Calculated properties

a-HfF$_{4}$, top Hf atom (originally bonded to 6 F), 1.39 nm² supercell
functional: r2SCAN+rVV10
remark: one site of one small amorphous model
atoms-in-molecules (AIM) Bader charge of Hf: 2.89 e
shortest Hf–surface bond length: 2.06 angstrom

isolated Ir adatom on Ir(111)
functional: RPBE
remark: the same calculation in r2SCAN+rVV10 missed its lab check on metal adatoms
atomic adsorption energy with respect to the isolated atom (negative means binding): -4.722 eV

GaN (gallium nitride), (B$_{\mathrm{Ga}}$ + V$_{\mathrm{Ga}}$) complex, in the lowest-energy configuration along its migration path
functional: DFT (PBEsol)
remark: a rival form or path lies close; not checked against measurements
relaxation volume at charge -3, Fermi level at the top of the valence band: -9.2 Å³
V$_{rel}$ (q = -3, E$_{F}$ = CBM): -26.0 Å³

YRh$_{2}$Si$_{2}$ (I4/mmm, no. 139), r²SCAN geometry
functional: LAK
average Fermi velocity: 6.15 ×10⁵ m/s

wurtzite Al$_{0.75}$Sc$_{0.25}$N alloyed with Y at 8.33% of the cation sites, (0001) monodomain film, in-plane biaxial strain 0%, a single quasi-random Al$_{32}$Sc$_{12}$Y$_{4}$N$_{48}$ configuration
functional: r2SCAN+rVV10
remark: not checked against measurements
piezoelectric coefficient e$_{33}$: 2.38 C/m²
piezoelectric coefficient e$_{31}$: -0.74 C/m²
piezoelectric coefficient e$_{15}$: -0.31 C/m²
e$_{31}$,f: -2.10 C/m²

bilayer of WSSe (S-W-Se from the bottom) on MoSSe (Se-Mo-S from the bottom) sliding from AbA BcB to AbA CaC stacking, site order bottom to top, uppercase = anion, coherently strained layers
functional: HSE06-D3(BJ) on r2SCAN+rVV10 geometries
remark: not checked against measurements
Δ(V$_{vac}$,top − V$_{vac}$,bottom): 116.0 mV
switchable 2D polarization (half the absolute change in out-of-plane dipole moment per unit area): 0.513 pC/m

a shorted capacitor of polar (Pca21) Hf0.5Zr0.5O2 (001) between Mo(110) electrodes, 8 cation planes thick, ordered alloy, bcc Mo strained to fit the film, abrupt single-domain model, polarization counted from cubic fluorite, with 1/2 N added for each outermost cation at its top interface
functional: PBEsol on r2SCAN+rVV10 geometries
remark: not checked against measurements; such voltages were far off in lab checks, mostly with the wrong sign
built-in potential V$_{bi}$ (n-type Schottky barrier at the top electrode minus that at the bottom, at D = 0): -0.03 V

Ti interstitial inside the layer of free-standing monolayer 2H-WS$_{2}$
functional: dielectric-dependent range-separated hybrid r2SCAN
ground-state charge for electron chemical potential at midgap: 0.00 e
most positive stable charge state: 1 e
smallest stable q (signed): -1 e

ZrB$_{2}$ (zirconium diboride) (P6/mmm, no. 191), Ni$_{\mathrm{B}}$, chemical potentials bounded by the elemental phases or spontaneous vacancy formation, competing compounds not considered
functional: RPBE on r2SCAN geometries
remark: not checked against measurements; may not be converged with the cell's size
solution energy of Ni under Zr-rich conditions, relative to bulk Ni: 0.51 eV
solution energy of Ni under B-rich conditions, relative to bulk Ni: 2.00 eV

transition state of the gas-phase reaction Hf(CH3O)(MeCp)2(CH3) + SiH3NHSiH3 → Hf(N(SiH3)2)(CH3O)(MeCp)2 + CH4, singlet path; second reactant: a molecular model of an imide bridge; surface modeled: silicon nitride
functional: ωB97X-D3(BJ)
Hf···C separation in the bond undergoing cleavage: 2.52 angstrom
Mayer bond order of the breaking Hf–C bond: 0.74
H···N separation in the bond undergoing cleavage: 1.25 angstrom
Mayer bond order of the breaking H–N bond: 0.34
distance between the Hf and N atoms of the bond being made: 2.26 angstrom
Mayer bond index for the forming Hf-N bond: 0.60

InGaZnO$_{4}$ (IGZO) (P2/m, no. 10), (W$_{\mathrm{In}}$ + F$_{\mathrm{i}}$) complex, Ga and Zn arranged in rows, +2 charge state, 6-fold oxygen-coordinated In site, bond lengths 2.17 to 2.23 Å
functional: DFT (r2SCAN)
Bader atomic charge at a single O site (distance to defect centre: 2.8 Å): -1.27 e
Bader atomic charge at a single O site (distance to defect centre: 2.9 Å): -1.28 e
Bader atomic charge at a single O site (distance to defect centre: 3.1 Å): -1.25 e
q$_{Bader}$(O) averaged over 2 atoms 3.4 Å from the defect center: -1.29 e
Bader atomic charge at a single In site (distance to defect centre: 3.7 Å): 1.94 e
q$_{Bader}$(O) averaged over 3 atoms 3.8 Å from the defect center: -1.26 e

amorphous multicomponent oxide with In, Ga and Zn cations in a mole ratio of 1:2:1, In atom (bonded to 5 O; 3.96 Å from the defect) at an O vacancy (charge 0; the missing O was bonded to 1 In, 2 Ga and 1 Zn; nearest metals Ga at 1.6 Å, In at 1.7 Å, Ga at 2.5 Å, Zn at 2.6 Å and In at 3.8 Å)
functional: HSE06 on r2SCAN geometries
remark: such values missed their lab check, which had only other elements; a learned potential made the glass
¹¹⁵In C_Q: -317 MHz

gaseous BFCl2, name: dichlorofluoroborane
functional: ωB97X-D3(BJ)
mode 1 harmonic frequency (6 modes sorted low to high): 267 cm^-1
mode 2 harmonic frequency (6 modes sorted low to high): 366 cm^-1
mode 3 harmonic frequency (6 modes sorted low to high): 529 cm^-1
mode 4 harmonic frequency (6 modes sorted low to high): 568 cm^-1
mode 5 harmonic frequency (6 modes sorted low to high): 1018 cm^-1
mode 6 harmonic frequency (6 modes sorted low to high): 1339 cm^-1

tetragonal tin monoxide, Ru$_{\mathrm{Sn}}$
functional: r2SCAN+rVV10
nearest-neighbour Ru–O distance, charge state 0: 2.03 angstrom
ruthenium displacement from the lattice site in the 0 charge state: 0.52 angstrom

the reaction BF3* → BF2* + F* on W(110)
functional: rev-vdW-DF2
remark: not checked against measurements
ΔE$_{rxn}$ (species adsorbed separately): 0.15 eV

a-Ta$_{2}$O$_{5}$ (4.7 OH/nm²), HfCl4 adsorbed on a full inhibitor layer of (dimethylamino)trimethylsilane (bound by SiMe3(NMe2) + H* → SiC3H9* + C2H7N; 3.9 per nm²), less one molecule per cell,, surface cell area 1.27 nm²
functional: transition-state theory on ωB97M-V//r2SCAN+rVV10
remark: not checked against measurements; one patch of a glass that a learned potential made; the slab has a lower form; with estimated vibrations
Arrhenius E$_{des}$ for intact molecular desorption at 250 °C: 0.95 eV
common logarithm of k$_{des}$ in s⁻¹ for the molecularly adsorbed species leaving intact at 150 °C: 6.2
common logarithm of k$_{des}$ in s⁻¹ for the molecularly adsorbed species leaving intact at 250 °C: 8.3
common logarithm of k$_{des}$ in s⁻¹ for the molecularly adsorbed species leaving intact at 350 °C: 9.8